Computed values

crystal  space group  system  method  remark  result
α-quartz SiO2(0001) with 9.7 geminal silanols per nm²  -  etch step (*O)2SiF2 + PF5(g) → (*O)SiF3 + *OPF4 (PF5 breaking the Si-O back bond), 1.44 nm² cell  HSE06-D3(BJ)//r2SCAN+rVV10 with a ωB97M-V cluster correction  not checked against measurements  energy change on adsorption of the intact reactant (negative if bound) -0.39 eV; reaction energy ΔE$_{r}$ (product relative to isolated reactants) 2.20 eV
monoclinic ZrO$_{2}$  -  substitutional Si on the Zr site (SiZr), charge +1, spin 1/2, about C1 symmetry, nucleus: O with 2 Zr at 2.08 to 2.12 Å and 1 O at 2.38 Å, with the most spin  r2SCAN on HSE06 geometries  -  ¹⁷O NQCC -12.4 MHz; atomic spin population (Voronoi partitioning) 0.757 electrons
amorphous InGaZnO4 (cooled at 270 K/ps)  -  O atom (bonded to 1 Ga and 3 Zn; 1.71 Å from the defect) at interstitial H (charge +1; as a hydroxyl; nearest metals Ga at 2.3 Å, Zn at 2.5 Å, Zn at 2.6 Å, Ga at 2.6 Å and Zn at 2.8 Å)  LAK on r2SCAN geometries  such values missed their lab check; a learned potential made the glass; includes a lasting rearrangement of the glass  C_Q(¹⁷O) -1.49 MHz
Si(100)-(2×1), with one H on each dimer atom  -  reaction HfCp2Me2 → Hf(C5H5)2Me* + Me* (opening one of the surface's Si-Si bonds; HfCp2Me2 = bis(cyclopentadienyl)dimethylhafnium), 1.18 nm² cell, gas at 10 Pa  transition-state theory on HSE06-D3(BJ)//r2SCAN+rVV10  r2SCAN+rVV10 missed its lab check on sticking probabilities; a lower path may exist; with estimated vibrations  log10 of the net rate per site in s⁻¹ at 150 °C, for this reaction in the absence of competing ones -19.7; log10 of the net rate per site in s⁻¹ at 250 °C, for this reaction in the absence of competing ones -16.4; log10 of the net rate per site in s⁻¹ at 350 °C, for this reaction in the absence of competing ones -14.1; log10 of the net rate per site in s⁻¹ at 450 °C, for this reaction in the absence of competing ones -12.5
bond scission of adsorbed AlHBr$_{2}$ that gives AlBr$_{2}$* and H* on molybdenum (110)  -  -  rev-vdW-DF2  -  d(Al–H) at the transition state for the bond being cleaved 2.04 Å; absolute value of the transition-state imaginary frequency, frozen slab 449 cm-1; net adsorbate charge at the transition state from Bader analysis -0.29 e; ZPE correction to the forward barrier -0.05 eV
Re + Pb system (two neutral atoms in free space)  -  lowest electronic state found, head-on collision, by centre-of-mass energy  scalar-relativistic PBE0  not checked against measurements; lacks spin-orbit coupling, which matters here  apsis of the collision at 1 eV 2.092 Å; apsis of the collision at 3 eV 2.001 Å; apsis of the collision at 10 eV 1.819 Å; apsis of the collision at 30 eV 1.588 Å; apsis of the collision at 100 eV 1.296 Å
amorphous oxide of Ga and Zn in the atomic ratio 5:1  -  Ga atom (neighbours O at 1.80, 1.84, 1.85 and 1.89 Å; nearest metal Ga at 3.01 Å), defect-free, quenched sample 2  r2SCAN ΔSCF  not checked against measurements; a learned potential made the glass  Ga 2p chemical shift in binding energy, referenced to the average of all Ga sites in the defect-free film -0.03 eV
substitutional F at the Al site 2.2 Å below the Al/Ir-terminated IrAl(110) surface  -  -  BEEF-vdW on rescaled rev-vdW-DF2 geometries  the same calculation in rev-vdW-DF2 missed its lab check on pure metals; metastable, as the impurity lies over 1 eV lower away from the site  reaction energy for substituting F for Al, consuming HF(g) and yielding ½ H$_{2}$(g) and Al(s) 5.83 eV; solute segregation energy (zero at the corresponding site 4.4 Å deep, negative where this site is more stable) 0.16 eV
amorphous Ga-Zn oxide (Ga:Zn = 2:1)  -  O atom (bonded to 2 Ga and 1 Zn; 2.53 Å from the defect) at interstitial H (charge +1; as a hydroxyl; nearest metals Ga at 2.4 Å, Zn at 2.5 Å, Zn at 2.5 Å, Ga at 2.7 Å and Ga at 2.8 Å)  LAK on r2SCAN geometries  such values missed their lab check; a learned potential made the glass  C_Q(¹⁷O) 5.44 MHz
pristine TiN(100)  -  reaction HexSH → C6H13S* + H* (by S-H scission, with the H going to the surface's N; HexSH = hexanethiol), 1.16 nm² cell  r2SCAN+rVV10  this method missed its lab check on barriers; crowded by its periodic images  surface reaction barrier starting from the adsorbed state 0.26 eV
the gas-phase dissociative electron attachment e⁻ + WI5 → WI4 + I⁻  -  -  PBE0-D3(BJ)//ωB97X-D3(BJ)  not checked against measurements  0 K thermochemical threshold energy -1.70 eV
Cu  Fm-3m  Rh on Cu's site, 108-site supercell  r2SCAN  -  μ(Rh) 0.00 μ_B